Computed values

| Formula | Symmetry | Case | Method | Remark | Result |
|---|---|---|---|---|---|
| InGaZnO$_4$ | P2/m | F substituting for O complexed with N substituting for O, Ga and Zn ordered in rows, charge 0, on the O site with 2 Ga at 1.88 to 2.15 Å and 2 Zn at 1.97 Å and the O site with 2 Ga at 1.89 to 1.90 Å and 2 Zn at 1.99 to 2.34 Å, atom: Ga with 1 N at 1.90 Å and 4 O at 1.90 to 2.32 Å, 1.9 Å from the defect | HSE06 ΔSCF on r2SCAN geometries | such values missed their lab check, which had only other elements | Ga 2p core-level shift relative to the perfect crystal -0.44 eV |
| amorphous Ga2O3 | - | Ga atom (with a share of the trapped electrons; neighbours O at 1.90 and 1.95 Å; H at 1.68 Å; nearest metal Ga at 2.47 Å; 1.2 Å from the defect) at an O vacancy holding one H (charge -1; as H on metal; the missing O was bonded to 4 Ga; nearest metals Ga at 1.2 Å, Ga at 1.5 Å, Ga at 3.2 Å, Ga at 3.4 Å and Ga at 3.4 Å) | LAK ΔSCF on r2SCAN geometries | not checked against measurements; a learned potential made the glass; metals trap two of the electrons, and in HSE06 such forms are almost never as stable as charge +1; without the cell's charged background, about 0.2 eV higher per unit of positive charge | gallium 2p core-level binding energy minus its mean value in the film without defects -0.04 eV |
| amorphous mixed oxide of indium, gallium and zinc in the atomic proportions 1:3:2 | - | Ga atom (with a share of the trapped electrons; neighbours O at 1.85, 1.88 and 1.98 Å; nearest metal Ga at 2.40 Å; 5.26 Å from the defect) at interstitial H (charge -1; as a hydroxyl; nearest metals Zn at 2.6 Å, In at 2.6 Å, In at 2.7 Å, Ga at 3.0 Å and Ga at 3.1 Å) | r2SCAN ΔSCF | not checked against measurements; a learned potential made the glass; metals trap two of the electrons, and in HSE06 such forms are almost never as stable as charge +1; without the cell's charged background, about 0.2 eV higher per unit of positive charge | gallium 2p core-level binding energy minus its mean value in the film without defects -0.51 eV |